First-principles data

Calculations on a Si vacancy near the interface of SiO2 on 4H-SiC(1-100) (1.0 Å into the 4H-SiC from interface 1, at a site bonded to 3 C + 1 O) with DFT-HSE06 (remark: one site in one model; the defect moves or rebonds away from this site; includes a wider rearrangement of the stack; this method missed its lab check) yield a (+2/+1) charge transition level above the VBM of 4H-SiC of 0.89 eV, an EC − ε(+2/+1) of 4H-SiC of 2.24 eV, an ε(+2/+1) − E_VBM, a-SiO2 of 3.04 eV, an Ec − E(+2/+1), amorphous SiO2 of 4.43 eV, a (+1/0) charge transition level above the VBM of 4H-SiC of 1.59 eV and an EC − ε(+1/0) of 4H-SiC of 1.55 eV.
With PBE0-D3(BJ)//ωB97X-D3(BJ), we obtain for the product complex of the gas-phase protolysis Rh(CH2CHCHCH2)Cp + HBr → Rh(CH2CHCHCH2)Br + CpH (spin-zero state) (remark: not checked against measurements) a H − H(separated reactants) at 298 K of -36.0 kJ mol⁻¹.
Calculations on the band of the antisymmetric C-H stretch of CH2 bonded to C and Si (mixed with the antisymmetric C-H stretch of CH3 bonded to C; one mode per cell) at the reacting site after the step O-H* + Si(nPr)Cl3 → O-Si(nPr)Cl2* + HCl on (0001)-oriented α-Al2O3 with a hydroxylated surface (15.3 bridging OH sites/nm²) (cell covering 1.4 square nanometres) with DFT-PBEsol (remark: such values missed their lab check in r2SCAN+rVV10; the product may have lower forms) yield a harmonic wavenumber of 3015 cm-1.
Calculations on P on Si's site next to a vacancy of Si in 3C-SiC (space group F-43m) (3C polytype, charge 0, spin 3/2, about Cs symmetry, nucleus: Si with 4 C at 1.84 to 1.90 Å, 1.84 Å from the atom with the most spin, mean of 2 alike) with DD-PBE0 on HSE06 geometries (remark: the isotropic part lacks core polarization) yield a ²⁹Si isotropic hyperfine coupling constant of 9.07 MHz and an anisotropic part b of the silicon-29 hyperfine interaction (where A∥ = a + 2b) of 0.15 MHz.
Calculations on the reaction Si-O + HBr → Si-Br + H-O of one molecule with one Si-O bond in F-doped silicon oxide (SiOF) with 7 at.% F (amorphous Si36F8O68 model) (for one representative 1.62 Å Si–O bond, attacked Si coordinated by 4 O, leaving O by 2 Si, Si–O–Si angle 150°) with r²SCAN on r²SCAN+rVV10 geometries (remark: the same calculation in r2SCAN+rVV10 missed its lab check on reaction energies; the glass is a bond-switching model) yield an E(product) − E(empty glass) − E(free molecule) of 1.34 eV.
With LDA on r²SCAN+rVV10 geometries, we obtain for a RuAl(110)/Pca2_1-Hf0.5Zr0.5O2(001)/RuAl(110) heterostructure under short-circuit boundary conditions (8-cation-plane ordered film, CsCl-type RuAl strained to the film lattice, abrupt single-domain model, cubic fluorite as the zero of polarization, 1/2 H added for every outermost cation at the top interface, P directed away from it) (remark: not checked against measurements) an electric field across the film thickness (negative when opposing the polarisation) of 1.1 MV/cm.
With HSE06 on r²SCAN+rVV10 geometries, we obtain for the nonpolar orthorhombic Pbcn polymorph of Hf0.5Zr0.5O2 in which Al occupies 6.25% of the metal positions and H occupies 3.12% of the anion positions (fully relaxed, single Hf15Zr15Al2O62H2 SQS) (remark: not checked against measurements) an E − E_Pca2_1 of 18.1 meV per formula unit.
Calculations on the ligand transfer F* + BI3 → I* + BFI2, which hands I to a top Si atom (originally bonded to 3 O and 1 F) on low-cristobalite SiO2(101) with 4.9 F per nm² (simulation cell with a 1.63 nm² cross-section parallel to the surface) with HSE06-D3(BJ)//r²SCAN+rVV10 (remark: not checked against measurements) yield an adsorption energy before reaction (negative if bound) of -0.54 eV, a reaction energy from the separated reactants to the separated products of -0.13 eV, a reaction energy before product desorption, relative to the separated reactants of -0.60 eV and a desorption energy of the gaseous reaction product of 0.48 eV.
With DFT-r2SCAN, we obtain for Ru diffusion along the bcc Mo Σ3[1-10](111) STGB (remark: this method missed its lab check) an activation energy for migration of the Ru interstitial or interstitialcy along [1-10] of 1.43 eV and an activation energy for migration of the Ru interstitial or interstitialcy along [11-2] of 1.43 eV.
With r²SCAN+rVV10 with HSE06 band edges, we obtain for an interstitial Au atom in sphalerite-type cadmium telluride (remark: a lower state may be missing) a most positive stable charge state of 1 e and a lowest stable net charge of 0.00 e.
With HISS, we obtain for a pair made of Sc on the Ga site and F on the N site in hexagonal gallium nitride (net spin moment: 0 μB for charge +2, 1 μB for charge +1) (remark: one charge is never the lowest (negative U); such values missed their lab check) a vertical defect-to-conduction-band transition energy, initial charge +1 of 2.52 eV and a vertical luminescence energy for valence-band hole capture, initial defect charge +1 of 1.54 eV.
With HISS + transition-state theory with r²SCAN prefactors, we obtain for interstitial H in amorphous In-Ga-Zn oxide (In:Ga:Zn = 5:1:3) (168-atom sample no. 6) (remark: a learned potential made the glass; the activation energy is too high, to judge by measurements) a log10 of the frequency factor D0 for diffusion in cm²/s, charge +1, 100–400 °C of 0.3.